Calculated properties

O vacancy with 2 F atoms added near the interface between orthorhombic HfO2(100) and amorphous SiO2, 0.3 Å into the orthorhombic HfO2 from interface 1; HSE (remark: one site in one model; not checked against measurements); binding energy (positive if bound) relative to 2 separate atoms of interstitial F 6.0 Å into the amorphous SiO2 (Fermi level at the VBM of orthorhombic HfO2): 7.89 eV; binding energy (positive if bound) relative to 2 separate atoms of interstitial F 6.0 Å into the amorphous SiO2 (Fermi level at mid-gap of orthorhombic HfO2): 4.97 eV; binding energy (positive if bound) relative to 2 separate atoms of interstitial F 6.0 Å into the amorphous SiO2 (Fermi level at the CBM of orthorhombic HfO2): -1.44 eV